Computed values

* NbAl3 (niobium trialuminide) [I4/mmm], He bound to the Nb vacancy, nearest neighbors of He: 12 Al: r²SCAN+rVV10 on rescaled r²SCAN geometries (remark: not checked against measurements) binding energy of interstitial He to the vacancy (positive if they attract, without zero-point energy) 2.90 eV, binding energy of interstitial He to the vacancy (positive if they attract, with zero-point energy from r2SCAN) 2.93 eV
* WC (tungsten carbide) [P-6m2], He bound to the W vacancy, He coordinated by 6 C and 8 W: r²SCAN+rVV10 on rescaled r²SCAN geometries (remark: not checked against measurements) binding energy of interstitial He to the vacancy (positive if they attract, without zero-point energy) 3.91 eV, binding energy of interstitial He to the vacancy (positive if they attract, with zero-point energy from r2SCAN) 3.94 eV
* Ni2Si (dinickel silicide) [Pnma], He bound to the Ni vacancy, most stable Ni vacancy site, He with 5 Si and 8 Ni neighbors: DFT (r2SCAN) (remark: not checked against measurements; includes the vacancy's move to another kind of site) binding energy of interstitial He to the vacancy (positive if they attract, without zero-point energy) 2.94 eV, binding energy of interstitial He to the vacancy (positive if they attract, with zero-point energy) 2.96 eV
* Ni3Al [Pm-3m], He trapped at a vacancy of Al, He next to 12 Ni: DFT (r2SCAN) (remark: not checked against measurements; run without spin, though r2SCAN would give the crystal moments) binding energy of interstitial He to the vacancy (positive if they attract, without zero-point energy) 2.74 eV, binding energy of interstitial He to the vacancy (positive if they attract, with zero-point energy) 2.72 eV
* Pd [Fm-3m], He trapped at a vacancy, He next to 12 Pd: PBEsol on rescaled r²SCAN geometries (remark: not checked against measurements; run without spin, though r2SCAN would give the crystal moments) binding energy of interstitial He to the vacancy (positive if they attract, without zero-point energy) 2.71 eV, binding energy of interstitial He to the vacancy (positive if they attract, with zero-point energy from r2SCAN) 2.73 eV